Computed values

Task: estimate the DFT (PBEsol) result for kyanite (Al2SiO5) (P-1) (-0.8% uniaxial strain along [100]).
Answer: mean electron effective mass 0.41 m_e

Task: estimate the HLE16 result for orthorhombic ordered Ba2.5Sr0.5Ti2O7 (Amm2, #38) (under uniaxial strain of +1% in the [001] direction, other dimensions fixed).
Answer: calculated smallest direct gap 1.820 eV